First-principles data

formula; case; functional; remark; C_Q (e²qQ/h) of ¹⁷O [MHz]
InGaZnO4 with an amorphous structure; "O atom (bonded to 2 In and 1 Ga; 2.81 Å from the defect) at an O vacancy (charge 0; the missing O was bonded to 1 In, 2 Ga and 1 Zn; nearest metals Ga at 1.5 Å, Ga at 1.7 Å, Zn at 2.2 Å, In at 2.4 Å and Ga at 3.5 Å)"; LAK on r2SCAN geometries; "such values missed their lab check; a learned potential made the glass"; 4.22